Calculated properties

## Ca3Hf2TaN6 in C2/m
DFT-r2SCAN results
nearest neighbours (Ta–N): 2.15 Å
nearest neighbours (Hf–N): 2.21 Å
nearest neighbours (Ca–N): 2.43 Å

## CuIn2Se4 in C2/m
r²SCAN+rVV10 results
reflectance (450 nm): 32 %
reflectance (550 nm): 28 %
reflectance (633 nm): 26 %
reflectance (650 nm): 26 %

## CeIr2B2 in Fddd
DFT-r2SCAN results
permittivity at 633 nm (ε1): 7.0
permittivity at 633 nm (ε2): 11

## Pt8SiB2 in C2/m
DFT-r2SCAN results
bulk modulus: 211 GPa